DFT results

- BiSbSeTe2 (No. 160), two-dimensional structure, 3 layers thick: PBE+D3(BJ) (remark: doubtful) valence band maximum below the vacuum level 4.3 eV